Calculated properties

compound	system	method	remark	result
beryllium-doped cubic BN (space group F-43m), 3.12% B-site substitution, 2.7×10²¹ cm⁻³	periodically repeated neutral dopants, lattice constants fixed at the undoped r2SCAN values	r2SCAN meta-GGA	not checked against measurements	average relative change in lattice parameter for an unconstrained cell 0.225 %; lattice strain Δa/a0 normalised by the number of dopant atoms per unit volume 0.85 Å³; calculated band gap change due to dopant-induced lattice strain alone -0.009 eV
Zn2SnO4 (P4122) with Ce on 25% of the Sn sites (3.1×10²¹ cm⁻³)	periodic array of neutral dopants, at the undoped r2SCAN lattice	r2SCAN meta-GGA	not checked against measurements	average relative change in lattice parameter for an unconstrained cell 0.832 %; lattice strain Δc/c₀ at zero stress 0.826 %; in-plane lattice strain (⊥ c) on relaxing the cell 0.834 %; lattice strain Δa/a0 normalised by the number of dopant atoms per unit volume 2.69 Å³; calculated band gap change due to dopant-induced lattice strain alone -0.103 eV